DFT results

| crystal | space group | system | method | remark | result |
|---|---|---|---|---|---|
| BaPdP | P-6m2 | neutral Ba vacancy, 24-atom cell | r2SCAN+SOC | doubtful | density of states within about 0.4 eV of the Fermi energy 0.671 states/eV per atom |
| Cr3Si-type Nb₃Rh | - | substitutional W on the Nb site (W_Nb), 8.33% W doping | DFT (PBEsol) | - | density of states within about 0.4 eV of the Fermi energy 0.935 states/eV per atom |
| CsKSeF₆ | P312 | neutral Li interstitial defect (Liᵢ), supercell of 27 atoms | AM05 | - | net spin magnetisation per cell 1 Bohr magnetons; largest single-site spin moment (m_max) 0.185 Bohr magnetons |
| CuIn2 | I41/acd | neutral Cu vacancy, 24-atom cell | r2SCAN meta-GGA | - | density of states within about 0.4 eV of the Fermi energy 0.313 states/eV per atom |